{"compound": "Pt₄AuSn", "space_group": "#11", "method": "DFT (r2SCAN)", "a-axis lattice constant [Å]": 4.846, "lattice constant b [Å]": 5.808, "cell length c [Å]": 6.984}
{"compound": "TaRuNiCu", "space_group": "#47", "method": "DFT-PBEsol", "a-axis lattice constant [Å]": 3.503, "lattice constant b [Å]": 3.769, "cell length c [Å]": 3.945}
{"compound": "CaPd4Bi2", "space_group": "P42/mnm", "system": "Hf substituting for Ca, 1 in 4", "method": "DFT (r2SCAN)", "a-axis lattice constant [Å]": 7.827, "cell length c [Å]": 4.664, "average bond length at the dopant site (18 nearest neighbors) [Å]": 3.534, "change in average atomic volume [%]": -1.677}
{"compound": "CrPd₂Au", "space_group": "#123", "system": "nickel atom occupying a chromium lattice site, 1-in-8 replacement", "method": "DFT (r2SCAN)", "a-axis lattice constant [Å]": 3.991, "cell length c [Å]": 3.859, "average bond length at the dopant site (12 nearest neighbors) [Å]": 2.773, "change in average atomic volume [%]": -0.442}
{"compound": "La₅Co₂Sn", "space_group": "#69", "system": "iron atom occupying a cobalt lattice site, 1-in-8 replacement", "method": "DFT-PBEsol", "a-axis lattice constant [Å]": 11.04, "lattice constant b [Å]": 11.03, "cell length c [Å]": 13.78, "average bond length at the dopant site (9 nearest neighbors) [Å]": 2.934, "change in average atomic volume [%]": -0.118}
{"compound": "Al2B4N5As", "space_group": "R3", "method": "DFT (r2SCAN)", "a-axis lattice constant [Å]": 4.988, "cell length c [Å]": 15.16}
{"compound": "D019 Fe₃Ga", "system": "nickel atom occupying an iron lattice site, 1-in-18 replacement", "method": "DFT (r2SCAN)", "a-axis lattice constant [Å]": 5.153, "cell length c [Å]": 4.217, "average bond length at the dopant site (12 nearest neighbors) [Å]": 2.568, "change in average atomic volume [%]": -0.278}
{"compound": "Ti₂V₃C₄", "space_group": "#12", "method": "DFT (r2SCAN)", "a-axis lattice constant [Å]": 9.795, "lattice constant b [Å]": 2.959, "cell length c [Å]": 7.273, "D_calc [g cm⁻³]": 5.333, "average nearest-neighbor distance [Å]": 2.021, "∠(a, c) of the conventional cell [degrees]": 118.8}